Simulation summary

formula & symmetry & system & functional & heat of formation [eV per atom] \\
\hline
NiBaTe2 & Cmcm, no. 63 & - & r2SCAN & -0.97 \\
PtMgSc3P5 & P63mc, no. 186 & - & r²SCAN+rVV10 & -1.23 \\
Mn2IrO6 & P321 & - & r²SCAN+U & -1.51 \\
TiV2O6 & Pmn21 & - & r²SCAN+U & -2.73 \\
Ir2CoGa & Fm-3m & - & r2SCAN & -0.19 \\
Zn3CoTaN4 & P-42m & - & r2SCAN & -0.18 \\
Nb2OsK3O9 & P-3m1, no. 164 & - & r2SCAN & -2.34 \\
TcTi3O8 & C222, no. 21 & - & r2SCAN & -2.86 \\
AlCo3Zr2 & R-3m, no. 166 & no spin & r2SCAN & -0.30 \\
Nb2ZrO5 & I-4m2, no. 119 & - & r2SCAN & -2.93 \\
SrMoC & Pmmn & - & r2SCAN & -0.06 \\
Al2IrO5 & Pnna & - & r2SCAN & -2.23 \\
K4S2CO3 & P-6m2, no. 187 & - & r2SCAN & -1.56 \\
Al2MnTe4 & P-3m1, no. 164 & - & r²SCAN+rVV10 & -0.52 \\
Zn3FeO4 & P-4m2 & - & r²SCAN+U & -1.61 \\
TaCu3O4 & C2/c, no. 15 & - & r2SCAN & -1.60 \\
WBaO3 & Pm-3m, no. 221 & - & r2SCAN & -2.58 \\
NbTiAgO5 & Cm, no. 8 & - & r2SCAN & -2.52 \\
Zn2N & Ia-3, no. 206 & - & r2SCAN & 0.15 \\
GaInSe & C2/m, no. 12 & - & r²SCAN+rVV10 & -0.33 \\
Hf2CuO5 & Pc, no. 7 & - & r2SCAN & -2.99 \\
Re2Mo6WC9 & P321, no. 150 & - & r2SCAN & -0.14 \\
Y5B & I4/m, no. 87 & - & r2SCAN & 0.00 \\
NiV3Sb5 & Fmmm, no. 69 & - & r²SCAN+rVV10 & -0.17 \\
NbTa2LaN6 & I4/mmm, no. 139 & - & r2SCAN & -1.19 \\
Hf2SiO6 & P-1 & - & r2SCAN & -3.49 \\
YThCo2 & I41md & - & r2SCAN & -0.09 \\
MoMgF8 & P-3, no. 147 & - & r²SCAN+rVV10 & -3.03 \\
Zn3AlCrN4 & P1 & - & r2SCAN & -0.52 \\
GaNi5Mn2 & I4/mmm, no. 139 & - & r2SCAN & -0.26 \\
Cu3BaTl4O6 & C2/m, no. 12 & - & r²SCAN+U+rVV10 & -0.91 \\
lanthanum ditelluride & P4/nmm, no. 129 & no spin & r²SCAN+rVV10 & -1.64 \\